rev-vdW-DF2//r2SCAN+rVV10 gives the reaction PH2* → PH* + H* (decomposition of an adsorbed fragment; the group's H moves to a surface Si atom that is two bonds from its site, and its P atom bonds to a surface Ge atom that is two bonds from its site) at the two atoms of one dimer (Si-PH2 and Si-H) on otherwise clean Si0.5Ge0.5(001)-2×1, strained to the lattice of Si (−2.0%) (2.36 nm² cell) (remark: r2SCAN+rVV10 missed its lab check on barriers; a state with two lone dangling bonds may have a lower, spin-polarized form; one random arrangement of the alloy; the reference surface relaxed to a lower form) an activation energy of 0.91 eV and a reverse reaction barrier of 0.46 eV. HSE06 hybrid DFT predicts that Ir_Si in alpha-quartz SiO2 [P3221, trigonal] (total spin moment of 1 μB in the -2 charge state and 2 μB in the -3 charge state, with a metastable structure in the -2 charge state) (remark: the spin is unsure; a lower electronic state was found; an unsure charge correction; such values missed their lab check) has an E_rel (q = -2, from the q = -3 geometry) of 1.36 eV, a dimensionless Huang–Rhys coupling constant S for the defect relaxing in charge state -2 from its charge -3 geometry of 51, an effective vibrational energy ħΩ of the charge -2 state along the -2/-3 configuration coordinate of 21 meV, an E_rel (q = -3, from the q = -2 geometry) of 1.65 eV, a dimensionless Huang–Rhys coupling constant S for the defect relaxing in charge state -3 from its charge -2 geometry of 53 and an effective vibrational energy ħΩ of the charge -3 state along the -2/-3 configuration coordinate of 26 meV. G0W0 from r2SCAN + r2SCAN relaxation energies gives Zn_Be in wurtzite BeO [P63mc, hexagonal] (remark: the host's gap may be too narrow; not converged with the cell's size; not checked against measurements) a (0/-2) CTL above the VBM of 9.65 eV. r2SCAN meta-GGA predicts that an O atom (bonded to 2 In and 1 Ga; 2.52 Å from the defect) at an O vacancy holding one H (charge -1; as H on metal; the missing O was bonded to 2 In and 1 Zn; nearest metals Ga at 1.1 Å, Zn at 1.8 Å, Zn at 2.0 Å, In at 3.3 Å and Zn at 3.4 Å) in amorphous oxide with a metal composition of In:Ga:Zn = 3:1:1 (remark: not checked against measurements; a learned potential made the glass; it may ionize in a larger cell; metals trap two of the electrons, and in HSE06 such forms are almost never as stable as charge +1; without the cell's charged background, about 0.2 eV higher per unit of positive charge; with the core hole its sign may differ) has an O 1s binding energy shift in the initial-state approximation, relative to the O mean in the pristine film of -0.04 eV and an O 1s binding energy shift without final-state effects, relative to the same atom in the absence of the defect of -0.01 eV. ωB97X-D3(BJ) predicts that the transition state of the gas-phase ligand exchange Ti(N(CH3)2)4 + BH3 → TiH(N(CH3)2)3 + BH2N(CH3)2 (step 2 of the 2-step path with 2S+1 = 1) has an imaginary frequency ν‡ (absolute value) of 127 cm^-1, a bond length d_Ti–B of the additional bond between the two reacting species of 3.18 Å, a Mayer bond order of the extra titanium–boron bond connecting the two reactant fragments of 0.17 and a sum of Hirshfeld atomic charges Σq over the fragment from reactant 1 of 0.24 e. rev-vdW-DF2 predicts that Hf in place of one Ni atom 0.5 Å below the Ni/Si-terminated NiSi(111) surface (axes b < a < c) (remark: metastable, as a structure with a displaced host atom lies lower) has a Δz of Hf from the topmost clean-surface atoms (positive outward) of -0.24 Å, a displacement Δr of Hf from its nominal lattice site of 0.49 Å, a Hf–Si NN distance of 2.66 Å, a Hf–Ni NN distance of 2.72 Å, a Bader effective charge of Hf of 1.42 e and a maximum host-atom displacement Δr_max of 0.87 Å. PBE0-D3(BJ) predicts that the gas-phase reaction AlH2Cl → AlH2 + Cl (remark: not checked against measurements) has a DH_298 (bond dissociation enthalpy) of 489.5 kJ/mol and a molar reaction entropy Δ_rS_m at 298 K and 1 bar of 125 J/(mol K). optB88-vdW//rev-vdW-DF2 gives dissociation of adsorbed CH3C(CH)OH into CH3C(CH)O* and H* on Si-terminated CoSi2(111) (remark: the same calculation in rev-vdW-DF2 missed its lab check) a forward activation barrier from the adsorbed reactant of 0.49 eV. HSE06 hybrid DFT predicts that H interstitial near the amorphous HfO2/amorphous SiO2 interface (distance to interface 1 = 3.8 Å, in a-HfO2, CN(O) = 1 at q = +1, CN(Hf) = 3 at q = -1) (remark: one site in one model) has a net spin polarization N↑ − N↓ in charge state -1 of 0.00 Bohr magnetons, a nearest-neighbor distance of the H atom, to Hf, charge state -1 of 1.932 Å and a q_IAO(H), charge state -1 of -0.25 e. CCSD(T)//ωB97X-D3(BJ) gives the gas-phase dissociative electron attachment e⁻ + SbH2Ph → SbHPh + H⁻ (remark: not checked against measurements) a minimum energy thermochemically required for the reaction at 0 K of 1.99 eV. RPBE//rev-vdW-DF2 predicts that CCH2CH2CCCHCHC(ads) → CCH2CH2C(ads) + CCHCHC(ads) on O-covered Ir(111), initial O coverage 5.8 atoms nm⁻² (surface cell area 1.03 nm²) (remark: the layer rearranges into a higher form than its reference, and a lower one may exist; the barrier may be too high, as the path starts above the reactants' lowest state) has a forward activation barrier from the adsorbed reactant of 1.53 eV. RPBE//rev-vdW-DF2 predicts that SiHI2* dissociation to SiHI* + I* on Ni-terminated δ-Ni2Si(100) (cell axes ordered b < a < c) (remark: not checked against measurements) has an energy change of the surface reaction, each species adsorbed on its own of -0.43 eV.